crystal, case, functional, remark, result
reaction Rh(acac)(cod)* → Rh(CH3C(O)CHC(CH2)O)(cod)* + H* on Rh(211) precovered with 5.6 Al per nm², "1.78 nm² cell, acac: acetylacetonate, cod: 1,5-cyclooctadiene", optB88-vdW//rev-vdW-DF2, the same calculation in rev-vdW-DF2 missed its lab check on clean surfaces' barriers; it may split as it lands, activation barrier from the adsorbed reactant 0.65 eV
splitting of Ir(CH₂CHCH₂)₃* into Ir(CH₂CHCH₂)₂* and CH₂CHCH₂* on the (211) face of iridium with preadsorbed hydrogen at 5.5 × 10¹⁴ cm⁻², periodic surface cell of 1.82 square nanometres, r²SCAN+rVV10//rev-vdW-DF2, the same calculation in rev-vdW-DF2 missed its lab check on clean surfaces' barriers, "activation barrier from the adsorbed reactant 0.35 eV; energy of the transition state less that on the clean surface, both relative to the gas 1.99 eV"
reaction CH3OH* → CH3* + OH* on Ru(10-15) precovered with 2.2 tmm per nm², "1.35 nm² cell, tmm: trimethylenemethane", optB88-vdW//rev-vdW-DF2, the same calculation in rev-vdW-DF2 missed its lab check on clean surfaces' barriers; the layer rearranges into a lower form than its reference; the layer has a lower arrangement that the search missed; counts from the reactant's rearranged layer; the search may have missed a lower arrangement of the layer, activation barrier from the adsorbed reactant 1.44 eV